{"formula": "half-Heusler SnPdZr(331) surface", "xc": "r2SCAN", "remark": "may be polar", "surface formation energy [J m⁻²]": 1.89}
{"formula": "GaCa₂GeN(001) surface", "sg": "P2₁/m", "xc": "r2SCAN", "surface formation energy [J m⁻²]": 0.81}
{"formula": "ErCo₂B₂ (erbium cobalt boride)", "sg": "I4/mmm", "case": "(103) facet, spin-restricted", "xc": "r2SCAN", "surface formation energy [J m⁻²]": 2.28}
{"formula": "Sc-Ni compound ScNi₅", "sg": "P6/mmm", "case": "(112̄1) facet", "xc": "r2SCAN", "surface formation energy [J m⁻²]": 2.12}
{"formula": "ScIrO₄ (scandium iridium oxide)", "sg": "P2₁/c", "case": "(102̄) facet", "xc": "r2SCAN", "surface formation energy [J m⁻²]": 1.45}
{"formula": "Zn5SeS4", "sg": "I-4m2", "case": "(101) surface", "xc": "r2SCAN", "surface formation energy [J m⁻²]": 0.61}
{"formula": "H₃OI(112̄3) surface", "sg": "R3m", "xc": "r²SCAN+rVV10", "surface formation energy [J m⁻²]": 0.22}
{"formula": "CaNi₂As₂ (calcium nickel arsenide)", "sg": "I4/mmm", "case": "(103) facet, spin-restricted", "xc": "r2SCAN", "surface formation energy [J m⁻²]": 0.66}
{"formula": "WMo3", "sg": "Fm-3m", "case": "(221) surface", "xc": "r2SCAN", "surface formation energy [J m⁻²]": 3.34}
{"formula": "Ca₂Ga₇Ge (calcium gallium germanide)", "sg": "P4̄m2", "case": "(100) facet", "xc": "r2SCAN", "surface formation energy [J m⁻²]": 0.62}
{"formula": "Ti2Mn3Ge", "sg": "P63/mmc", "case": "(21-30) surface", "xc": "r2SCAN", "surface formation energy [J m⁻²]": 1.83}
{"formula": "Sc2BeSi", "sg": "P21/m", "case": "(100) surface", "xc": "r2SCAN", "surface formation energy [J m⁻²]": 1.07}
{"formula": "TiGeSb(113) surface", "sg": "P4/nmm", "xc": "r2SCAN", "surface formation energy [J m⁻²]": 1.12}
{"formula": "cubic Laves phase Rh₂La(311) surface", "xc": "r2SCAN", "surface formation energy [J m⁻²]": 1.58}
{"formula": "monazite-type TbPO₄(001) surface", "xc": "r2SCAN", "surface formation energy [J m⁻²]": 0.77}
{"formula": "NbP (niobium phosphide)", "sg": "I4₁md", "case": "(102) facet", "xc": "r2SCAN", "surface formation energy [J m⁻²]": 2.46}
{"formula": "AgCd₂InS₄ (silver cadmium indium sulfide)", "sg": "Cm", "case": "(313̄) facet", "xc": "r²SCAN+rVV10", "surface formation energy [J m⁻²]": 0.56}
{"formula": "TaCo₂B₂ (tantalum cobalt boride)", "sg": "C2/m", "case": "(311) facet", "xc": "r2SCAN", "surface formation energy [J m⁻²]": 2.88}
{"formula": "Pt3Si", "sg": "Pnma", "case": "(101) surface", "xc": "r2SCAN", "surface formation energy [J m⁻²]": 1.65}
{"formula": "Mg-Ni compound Mg₆Ni", "sg": "P1̄", "case": "(12̄0) facet, spin-restricted", "xc": "r2SCAN", "surface formation energy [J m⁻²]": 0.77}
{"formula": "Zn2TeS", "sg": "Cm", "case": "(11-3) surface", "xc": "r2SCAN", "surface formation energy [J m⁻²]": 0.36}
{"formula": "Sc-Au-Cd compound Sc₆Au₅Cd", "sg": "Cmmm", "case": "(112) facet", "xc": "r2SCAN", "surface formation energy [J m⁻²]": 1.30}
{"formula": "AgPF₆(210) surface", "sg": "Fm3̄m", "xc": "r2SCAN", "surface formation energy [J m⁻²]": 0.14}
{"formula": "Ti15VO24", "sg": "P1", "case": "(1-11) surface", "xc": "r2SCAN", "surface formation energy [J m⁻²]": 1.28}
{"formula": "L21 SnZrCo₂(210) surface", "xc": "r2SCAN", "surface formation energy [J m⁻²]": 2.14}
{"formula": "Ga2Al4O9", "sg": "C2/m", "case": "(100) surface", "xc": "r2SCAN", "surface formation energy [J m⁻²]": 0.82}
{"formula": "TiV2C3", "sg": "C2/m", "case": "(10-1) surface", "xc": "r2SCAN", "surface formation energy [J m⁻²]": 1.48}
{"formula": "Hf-Ti-Mn-Co compound HfTi₂MnCo₈", "sg": "R3m", "case": "(011̄8) facet", "xc": "r2SCAN", "surface formation energy [J m⁻²]": 2.58}
{"formula": "ZrTa2C2", "sg": "C2/c", "case": "(11-1) surface", "xc": "r2SCAN", "surface formation energy [J m⁻²]": 2.35}
{"formula": "KNi₂S₂ (potassium nickel sulfide)", "sg": "I4/mmm", "case": "(105) facet", "xc": "r2SCAN", "surface formation energy [J m⁻²]": 0.42}
{"formula": "CdBiP (cadmium bismuth phosphide)", "sg": "C2", "case": "(001) facet", "xc": "r²SCAN+rVV10", "surface formation energy [J m⁻²]": 0.49}
{"formula": "Ni-Au compound NiAu₇", "sg": "Fm3̄m", "case": "(211) facet, spin-restricted", "xc": "r2SCAN", "surface formation energy [J m⁻²]": 1.08}